{"compound": "bare (-111) surface of monoclinic HfO2", "system": "C atom (bonded to N and 3 C; one of 2 alike) of intact adsorbed SiH2(NHtBu)2, adsorbed at a surface density of 0.76 × 10¹⁴ per cm²", "method": "PBEsol ΔSCF on r2SCAN+rVV10 geometries", "remark": "not checked against measurements; at best metastable, as a reacted form is lower", "core-level C 1s binding-energy shift (relative to C bonded to N and 3 C in gaseous SiH2(NHtBu)2) [eV]": -0.23}
{"compound": "amorphous SiO2 with 4.1 OH per nm²", "system": "C atom (in C6H16N2Zr; bonded to 2 H, N and C; one of 2 alike) of the adsorbed product of the step O-H* + O-Zr(NEtMe)3* → (O)2Zr(NEtMe)2* + HNEtMe (earlier: Zr(NEtMe)4 binds at O-H and loses NEtMe as HNEtMe), coverage 0.69 per nm²", "method": "r2SCAN ΔSCF on r2SCAN+rVV10 geometries", "remark": "not checked against measurements; one small patch, and a learned potential made the glass; the surface is metastable, as it has a lower form; the product may have lower forms", "core-level C 1s binding-energy shift (relative to C bonded to 2 H, N and C in gaseous Zr(NEtMe)4) [eV]": 0.22, "initial-state part of the C 1s shift (relative to C bonded to 2 H, N and C in gaseous Zr(NEtMe)4) [eV]": 0.84, "final-state (screening) part of the C 1s shift (relative to C bonded to 2 H, N and C in gaseous Zr(NEtMe)4) [eV]": -0.62}
{"compound": "NH2/NH-terminated β-Si3N4(0001) with 6.0 NH2 nm⁻² and 6.0 NH nm⁻²", "system": "C atom (in C8H21N3Ta; bonded to N and 3 C) of the adsorbed product of the step N-Ta(NtBu)(NEt2)2* + NH3 → N-Ta(NtBu)(NH2)(NEt2)* + HNEt2 (earlier: Ta(NtBu)(NEt2)3 binds at N-H and loses NEt2 as HNEt2), adsorbed at a surface density of 0.67 × 10¹⁴ per cm²", "method": "PBEsol ΔSCF on r2SCAN+rVV10 geometries", "remark": "not checked against measurements; the product may have lower forms", "core-level C 1s binding-energy shift (relative to C bonded to N and 3 C in gaseous Ta(NtBu)(NEt2)3) [eV]": -0.67}